First-principles data

Q: What does DFT-r2SCAN give for a random alloy of Mn0.5Fe0.5Sn2 (I4/mcm)?
A: The E_mix is 9.6 meV/atom, the mixing enthalpy interaction parameter is 0.115 eV per shared site, the density is 8.02 g/cc and the V/V_Vegard − 1 is 0.4 %.

Task: estimate the DFT-r2SCAN result for a disordered solid solution of Ga0.633P0.367N (#186) (remark: The cell didn't keep the structure that is given, since its atoms moved up to 2.7 Å from their sites, so its values are those of a distorted form; Its mixing energy is beyond any such alloy's, so the calculation probably failed).
Answer: E_mix -168.2 meV/atom, mixing enthalpy interaction parameter -1.449 eV per shared site, density 4.73 g/cc and V/V_Vegard − 1 -15.4 %

Task: estimate the r²SCAN+rVV10 result for a disordered solid solution of Sn0.5Y0.5Te (#225) (remark: The cell didn't keep the structure that is given, since its atoms moved up to 3.8 Å from their sites and it was strained by 8%, so its values are those of a distorted form).
Answer: E_mix -42.3 meV/atom, mixing enthalpy interaction parameter -0.338 eV per shared site, density 5.84 g/cc and V/V_Vegard − 1 9.8 %

Task: estimate the DFT-r2SCAN result for a disordered solid solution of MgGe0.875Si0.125As2 (#122).
Answer: E_mix 0.3 meV/atom, mixing enthalpy interaction parameter 0.011 eV per shared site, density 4.09 g/cc and V/V_Vegard − 1 0.0 %

Q: What does DFT-r2SCAN give for a disordered solid solution of Mg(Ta0.357Bi0.643)2O6 (#136)?
A: The E_mix is 14.3 meV/atom, the mixing enthalpy interaction parameter is 0.281 eV per shared site, the density is 7.81 g/cc and the V/V_Vegard − 1 is 0.1 %.

Q: What does DFT-r2SCAN give for a disordered solid solution of Fe0.75Ni0.25Si (#198)?
A: The E_mix is -32.5 meV/atom, the mixing enthalpy interaction parameter is -0.346 eV per shared site, the density is 6.48 g/cc and the V/V_Vegard − 1 is -1.5 %.

Task: estimate the DFT-r2SCAN result for a disordered solid solution of Zr5Si2.25Pt0.75 (#193).
Answer: E_mix 35.5 meV/atom, mixing enthalpy interaction parameter 0.505 eV per shared site, density 7.09 g/cc and V/V_Vegard − 1 0.3 %

Task: estimate the DFT-r2SCAN result for a disordered solid solution of Ba0.1Ca0.9WO4 (#88).
Answer: E_mix 10.2 meV/atom, mixing enthalpy interaction parameter 0.678 eV per shared site, density 6.17 g/cc and V/V_Vegard − 1 0.1 %